Computed values

Crystal & Symmetry & Case & Method & Result \\
\hline
AgCu₇ & Fm3̄m & - & DFT-LDA & density of states within about 0.2 eV of the Fermi energy 0.305 states/eV per atom \\
B19 MoRh & Pmma & -1% biaxial strain in the (100) plane & SevenNet-0 (machine-learned potential) & energy relative to the unstrained structure 3.633 meV per atom; mean in-plane stress σ∥ (positive = tensile) -3.983 GPa \\
CrRu3 & Pm-3m & +2.4% uniaxial strain along [001], other dimensions held & r²SCAN & density of states within about 0.2 eV of the Fermi energy 1.050 states/eV per atom; Fermi-surface average of vF 4.449 10⁵ m/s; energy relative to the unstrained structure 10.20 meV per atom; axial stress under uniaxial loading (tensile positive) 10.20 GPa \\
iron(III) fluoride (FeF₃) & Pm3̄m & AFM ↑↓↑↓ & GGA-PBEsol & calculated E_gap 0.00 eV \\
NiTa2Se6 & C2/m & - & rVV10 & density of states within about 0.2 eV of the Fermi energy 0.198 states/eV per atom \\
WRuCu & I4mm & +2% equibiaxial strain in (110) & HSE & density of states within about 0.2 eV of the Fermi energy 0.531 states/eV per atom; Fermi-surface average of vF 3.611 10⁵ m/s \\
MnNi5Cu6 & Immm & - & GGA-PBEsol & atomic volume 11.0 Å³/atom \\
manganese hexafluorotitanate (MnTiF₆) & Fm3̄m & - & GGA-PBEsol & atomic volume 15.4 Å³/atom \\